First-principles data

Within CCSD(T)//ωB97X-D3(BJ), the gas-phase ion-pair formation e⁻ + SiMe2(SiH3) → SiMe2⁺ + SiH3⁻ + e⁻ (remark: not checked against measurements) is found to have a 0 K thermochemical threshold energy of 8.71 eV.
Within rev-vdW-DF2//r2SCAN+rVV10, a neutral As atom on Ge's site in hydrogen-covered germanium (111) surface (1.25 nm² cell) (remark: r2SCAN+rVV10 missed its lab check) is found to have a segregation energy from the eighth atomic layer to the top atomic layer (negative if favourable) of 0.18 eV, a segregation energy from the eighth atomic layer to the second atomic layer (negative if favourable) of 0.10 eV, a segregation energy from the eighth atomic layer to the third atomic layer (negative if favourable) of 0.06 eV, a segregation energy from the eighth atomic layer to the fourth atomic layer (negative if favourable) of 0.04 eV and a segregation energy from the eighth atomic layer to the top atomic layer, with that site's H gone to the gas as ½ H2 (negative if favourable) of -0.92 eV.
Within DD-RSH-CAM, a Mg_i center in β-Si3N4 is found to have a dNN(Mg–N) at q = +2 of 2.38 Å and a dNN(Mg–N) at q = 0 of 2.06 Å.
Within LAK on r2SCAN geometries, an O atom (bonded to 1 In, 1 Ga and 2 Zn; 3.72 Å from the defect) at interstitial H (charge +1; as a hydroxyl; nearest metals Zn at 2.4 Å, Zn at 2.5 Å, Zn at 2.6 Å, Ga at 2.6 Å and In at 2.6 Å) in non-crystalline InGaZnO4 formed by cooling at 270 kelvin per picosecond (remark: such values missed their lab check; a learned potential made the glass) is found to have a ¹⁷O quadrupole coupling C_Q (eQV_zz/h) of 2.70 MHz.
Within scalar-relativistic r2SCAN, an isolated pair of neutral Br and Ru atoms (lowest electronic state found, head-on collision, by centre-of-mass energy) (remark: not checked against measurements) is found to have a classical turning point at 1 eV of 1.798 Å, a classical turning point at 3 eV of 1.727 Å, a classical turning point at 10 eV of 1.580 Å, a classical turning point at 30 eV of 1.379 Å, a classical turning point at 100 eV of 1.124 Å and a classical turning point at 300 eV of 0.890 Å.
Within ωB97M-V//ωB97X-D3(BJ), the gas-phase dissociation Mg(OH)(OMe)⁺ → Mg(OH)⁺ + OCH3 (remark: not checked against measurements) is found to have a dissociation energy (T = 0 K) of 2.17 eV.
Within rev-vdW-DF2//r2SCAN+rVV10, HCl/SiO2(0001) (α-quartz, 1.4 molecules nm⁻² adsorbed on the clean siloxane-bridged surface) (1.44 nm² cell) (remark: a rebuilt layer, which a real surface needn't reach) is found to have a change in the vacuum level from the unmodified surface, with potentials aligned deep in the slab of -0.23 eV.
Within rev-vdW-DF2 on r2SCAN+rVV10 geometries, one H2O molecule in Ga2O3 in the amorphous state (at one cell's bottleneck, centred 1.86 Å from the nearest atom of the undisturbed glass, closest contact H to O 1.37 Å) (remark: not checked against measurements; a learned potential made the glass; for the intact gas, which may also react with the glass; the gas reacts beyond the saddle; one of the path's saddles is unconfirmed, so the barrier may be too low) is found to have an energy barrier for permeation from the gas phase to the highest saddle point on the most favourable path through the glass of 2.38 eV.
gaseous BMeBr (name: bromo(methyl)boron) was studied in ωB97M-V//ωB97X-D3(BJ) (remark: not checked against measurements), where its vertical ionisation energy (VIE) equals 7.82 eV, its vertical EA equals 0.35 eV, its adiabatic EA equals 0.87 eV and its E(neutral) − E(anion) at the anion's equilibrium geometry equals 1.55 eV.
Within harmonic transition-state theory on optB88-vdW//rev-vdW-DF2, hydrogen transfer from adsorbed CH3N to the Si-terminated (10-11) surface of hexagonal MoSi2 to form adsorbed CH2N (remark: the same calculation in rev-vdW-DF2 missed its lab check on barriers) is found to have a 200 °C forward rate constant, log10(k/s⁻¹) of 4.6, a 300 °C forward rate constant, log10(k/s⁻¹) of 6.1, a 400 °C forward rate constant, log10(k/s⁻¹) of 7.1 and a log10(k_rev/s⁻¹) at 300 °C, per site at unit coverages of 8.2.
*CH3C(CH)CH2 → *CH3C(CH)CH + *H on the Al/Rh-terminated RhAl(110) facet was studied in optB88-vdW//rev-vdW-DF2 (remark: the same calculation in rev-vdW-DF2 missed its lab check), where its barrier height from the adsorbed reactant to the transition state equals 0.60 eV.
One HCl molecule in H12Si108 model of a-Si:H with 10% H was studied in r2SCAN on r2SCAN+rVV10 geometries (remark: not checked against measurements; a learned potential made the glass; for the intact gas, which may also react with the glass), where its median over 5 cells of the minimum solution energy (relative to the free gas, negative if bound) equals 0.11 eV.
Within r²SCAN, an O_i center in bixbyite In2O3 (net spin 1 μB at charge +1 and 0 μB at charge 0) (remark: such energies were too low in their lab check) is found to have a photon energy of vertical emission on electron capture at charge +1, if radiative of 0.24 eV.
BH adsorbed on Rh(111) precovered with 13.9 F per nm² (1.01 nm² cell) was studied in r2SCAN+rVV10//rev-vdW-DF2 (remark: the same calculation in rev-vdW-DF2 missed its lab check on clean surfaces; an adsorbed state may be short-lived; the slab's lower magnetic state isn't used), where its formation energy (reference species: BH3(g), H2(g)) equals -1.03 eV and its shift in adsorption energy vs. the clean surface (positive if weaker) equals 1.07 eV.
SiCl3OCH(CH3)2 adsorbed on C54-TiSi2(111) with Si termination was studied in optB88-vdW//rev-vdW-DF2 (remark: the same calculation in rev-vdW-DF2 missed its lab check on binding energies), where its ΔG_ads (harmonic approximation, 200 °C, 10 Pa) equals 0.60 eV, its ΔG_ads (harmonic approximation, 300 °C, 10 Pa) equals 0.87 eV and its ΔG_ads (harmonic approximation, 400 °C, 10 Pa) equals 1.13 eV.
Within HSE06 on r2SCAN+rVV10 geometries, antipolar orthorhombic (Pbca) HfO2 with La on 12.5% of the cation sites, Ge on 6.25% of the cation sites and compensating vacancies on 3.12% of the O sites (stress-free, one quasi-random Hf26La4Ge2O62 cell) (remark: not checked against measurements; the polar phase is strongly distorted) is found to have an energy relative to the polar orthorhombic Pca2_1 phase of 5.2 meV per formula unit.
Within r2SCAN+rVV10, initially bare Ir(111), after adsorbing 11.8 F per nm² (0.76 nm² cell) is found to have a mean Bader charge per added fluorine atom bonded to 1 Ir of -0.48 e and a d(F-Ir), mean for added F bonded to 1 Ir of 1.885 Å.
Within rev-vdW-DF2, the surface reaction CH3C(C)OH_ads → CH2C(C)OH_ads + H_ads on single-crystal Cu(111) is found to have a C-H bond length in the transition state (breaking bond) of 1.85 Å, a magnitude of the imaginary frequency at the transition state in the rigid-slab approximation of 851 cm⁻¹, a q_Bader(ads) at the TS of -0.65 e and a zero-point vibrational energy correction to the forward reaction barrier of -0.21 eV.
The etch step Cl2(g) → Cl (on 1 O and 1 Zr) + Cl (on 2 Zr) (Cl2 breaking its Cl-Cl bond) on bare monoclinic ZrO2(-111) (1.33 nm² cell) was studied in rev-vdW-DF2//r2SCAN+rVV10 (remark: not checked against measurements), where its ΔE_ads before reaction (negative if bound) equals -0.66 eV and its ΔE from the separated reactants to the product equals -1.18 eV.
the reaction MoCp2* → Mo(Cp)* + (Cp)* on Mo(111) was studied in r2SCAN+rVV10//rev-vdW-DF2 (remark: this method puts whole depositions too far uphill), where its surface reaction energy ΔE, each adsorbate in its own cell equals -0.63 eV.
the reaction Ta(CH3O)2* → Ta(CH3O)* + CH3O* on N-terminated ε-TaN(10-11) was studied in r2SCAN+rVV10//rev-vdW-DF2 (remark: the same calculation in rev-vdW-DF2 missed its lab check), where its barrier height from the adsorbed reactant to the transition state equals 0.91 eV.
Within optB88-vdW//rev-vdW-DF2, Ru(0001) with adsorbed cyclo-CCH(O)CH2CH2CCHCH2CH2 (remark: the same calculation in rev-vdW-DF2 missed its lab check) is found to have an energy of formation from H2O(g), CH4(g) and H2(g) of 6.84 eV.
Within scalar-relativistic r2SCAN, a neutral Ag atom interacting with a neutral Os atom in vacuum (lowest electronic state found, spin-unrestricted) is found to have an expectation value of the S² operator with the atoms 0.9 Å apart of 3.76, an expectation value of the S² operator with the atoms 1 Å apart of 3.76, an expectation value of the S² operator with the atoms 1.1 Å apart of 3.76, an expectation value of the S² operator with the atoms 1.2 Å apart of 3.75, an expectation value of the S² operator with the atoms 1.3 Å apart of 3.76 and an expectation value of the S² operator with the atoms 1.4 Å apart of 3.76.
Within DD-PBE0, Cl occupying the oxygen site in amorphous 1:3:6 In-Ga-Zn oxide (at an O site originally bonded to Ga at 1.83 Å, Zn at 2.04 Å, In at 2.13 Å) (remark: a learned potential made the glass; not checked against measurements; one site in one model) is found to have an incorporation energy of ½Cl2 into the O vacancy (initial charge 0, final charge +1, Fermi energy at the CBM, negative if exothermic) of -2.16 eV and an incorporation energy of ½Cl2 into the O vacancy (initial charge +2, final charge +1, Fermi energy at the CBM, negative if exothermic) of -2.94 eV.
Within binary-encounter-Bethe (BEB) theory on Hartree-Fock orbitals with an ωB97M-V threshold, gaseous FeMe2 (name: dimethyliron) (remark: not checked against measurements; Hartree-Fock's electronic state may differ from DFT's) is found to have a kiz (Maxwellian, Te = 2 eV) of 2.9e-16 m³/s, a kiz (Maxwellian, Te = 3 eV) of 2.2e-15 m³/s, a kiz (Maxwellian, Te = 5 eV) of 1.4e-14 m³/s and a kiz (Maxwellian, Te = 10 eV) of 7e-14 m³/s.
Within ωB97M-V/SMD//B3LYP-D4, the third intermediate in the aqueous cleavage of the Sn-O bond of Sn(CH3)(OH)2-OSn(OH)2CH3 (a cluster model of a tin-oxo resist) by HF2⁻ with NH4⁺ (3 further explicit waters, etchant at 1 mol/L, its parts already together, a path on which the metal first binds the new group; at this point: with the bond whole and a new group other than water on the metal) is found to have a Sn-O Wiberg bond order (bond to the leaving group) of 0.33, an intrinsic atomic orbital (IAO) charge on the Sn center of 1.88 e and a leaving-oxygen IAO charge of -0.89 e.
Within HSE06 on r2SCAN geometries, an In atom (neighbours O at 2.09, 2.11, 2.11, 2.19 and 2.34 Å; nearest metal In at 3.05 Å; 2.17 Å from the defect) at an O vacancy (charge +1; the missing O was bonded to 2 In and 1 Ga; nearest metals Ga at 2.0 Å, In at 2.1 Å, In at 2.2 Å, Ga at 3.7 Å and In at 3.7 Å) in amorphous oxide of In and Ga in the atomic ratio 1:1 (remark: a learned potential made the glass; this form is never the stable one in HSE06) is found to have an integrated s spin density within the atom's PAW sphere of 0.020 electrons, a p component of the local spin magnetization in the PAW sphere of 0.015 electrons and a d-orbital spin population in the atom's PAW sphere of 0.005 electrons.
Pca21-phase ZrO2 doped with 3.12% Gd and 3.12% Ga (cation-site basis) and containing 1.56% compensating O vacancies (O-site basis) (stress-free, one quasi-random Zr30GdGaO63 cell, uniform polarization reversal with oxygen crossing the cation planes, through Pbcm) was studied in r2SCAN+rVV10 (remark: 4f levels left out), where its saddle-point volume per cation site equals 33.21 Å3 and its calculated band-gap energy (at the transition state) equals 3.9 eV.
Within PBE0-D3(BJ)//ωB97X-D3(BJ), gaseous InH(OEt) (name: ethoxohydridoindium) (remark: not checked against measurements) is found to have a vertical ionisation energy (VIE) of 7.78 eV, an ionization energy (adiabatic) of 6.80 eV, a vertical EA of 1.26 eV, an adiabatic EA of 1.78 eV and an E(neutral) − E(anion) at the anion's equilibrium geometry of 2.10 eV.
the SbOCl + O⁻ channel of DEA to gaseous SbO2Cl was studied in PBE0-D3(BJ)//ωB97X-D3(BJ) (remark: not checked against measurements), where its 0 K thermochemical threshold energy equals 0.73 eV.
Within r2SCAN+rVV10//rev-vdW-DF2, OH adlayer on Si-terminated RhSi(011), MnP structure type, axes chosen so that b < a < c (1.58 nm² cell) (remark: not checked against measurements; the surface itself rearranges; at best metastable in rev-vdW-DF2; lies above a mixture of thinner and denser layers in rev-vdW-DF2) is found to have a ΔEf per adsorbate at 13.3 nm^-2 vs. H2O(g) and H2(g), mean of -0.71 eV.
Within r²SCAN, V_Ge-H_i in Ge (at the measured lattice, charge -1) (remark: the ground state's spin is unsure) is found to have a Bader atomic charge at a single Ge site (distance to defect centre: 2.1 Å) of 0.25 e, a Bader atomic charge at a single Ge site (distance to defect centre: 2.2 Å) of 0.04 e, a q_Bader(Ge) averaged over 2 atoms 2.4 Å from the defect center of 0.07 e, a q_Bader(Ge) averaged over 2 atoms 3.6 Å from the defect center of -0.01 e, a Bader atomic charge at a single Ge site (distance to defect centre: 3.7 Å) of -0.01 e and a q_Bader(Ge) averaged over 2 atoms 3.8 Å from the defect center of 0.01 e.